| formula | symmetry | functional | result |
|---|---|---|---|
| Ca3SiO5 | Cm | HSE06 | computed band-gap energy 5.47 eV |
| triclinic C16H19ClO2S | P-1 | HSE06 | computed min. direct gap 4.12 eV; computed Eg^SOC 4.10 eV |
| orthorhombic barium strontium copper germanide BaSrCuGe3 | Fmmm | r2SCAN | g(EF) 0.15 per eV per atom |
| monoclinic C8H20N6S2 | Cc | r2SCAN+rVV10 | electron occupation of the 2p subshell per carbon atom 2.7; occupied C 2p band center relative to the valence band maximum -5.82 eV; electron occupation of the 1s subshell per hydrogen atom 0.6; occupied H 1s band center relative to the valence band maximum -6.70 eV; electron occupation of the 2p subshell per nitrogen atom 3.9; occupied N 2p band center relative to the valence band maximum -5.73 eV |